When diffusion of the O interstitial or interstitialcy along the Σ17 (410)[001] symmetric tilt grain boundary in rock-salt TiN is calculated with DFT (PBEsol) (remark: not checked against measurements), the defect formation energy at the boundary minus that of the same defect in bulk TiN is -5.78 eV.